| compound | space group | system | functional | remark | result |
|---|---|---|---|---|---|
| cubic CaCu$_{3}$Ir$_{4}$O$_{12}$ | Im-3 | - | r2SCAN+rVV10 | doubtful: the average over energy may be far from the value at the Fermi level itself, and can even change the other way | average DOS within approximately ±0.4 eV of the Fermi level 0.641 states/eV per atom |
| cubic CrIr$_{3}$ | Pm-3m | Ag dopant on a Cr site, 1/8 substitution | DFT-PBEsol | - | average DOS within approximately ±0.4 eV of the Fermi level 0.816 states/eV per atom; spin polarization ratio near the Fermi energy 22.90 %; total magnetization of the cell 5.608 μB; max. atomic spin moment m$_{s}$ 1.650 μB |
| tetragonal Hf$_{2}$RuSi$_{2}$ | P4/mbm | neutral Si self-interstitial, 30-atom supercell | BLYP | - | average DOS within approximately ±0.4 eV of the Fermi level 0.412 states/eV per atom |
| Ru3Cu8 | C2/m | Ag substituting for Ru (next to 11 Cu and 1 Ru), 1 in 9 | DFT-r2SCAN | - | average DOS within approximately ±0.4 eV of the Fermi level 0.918 states/eV per atom |
| Ir2Cu3Al3 | P3m1 | neutral Al vacancy (9-fold site), 32-atom cell | vdW-DF-C09 | - | average DOS within approximately ±0.4 eV of the Fermi level 0.353 states/eV per atom |
| monoclinic AgBa$_{4}$Ge | C2/c | - | HISS | - | average DOS within approximately ±0.4 eV of the Fermi level 0.725 states/eV per atom |
| PtPd3In4 | R3 | neutral Pd interstitial, 32-atom cell | DFT-HSE06 | - | average DOS within approximately ±0.4 eV of the Fermi level 0.240 states/eV per atom |
| tetragonal Co$_{2}$Nb$_{2}$Rh | P4/mbm | - | r2SCAN+rVV10 | - | average DOS within approximately ±0.4 eV of the Fermi level 0.801 states/eV per atom |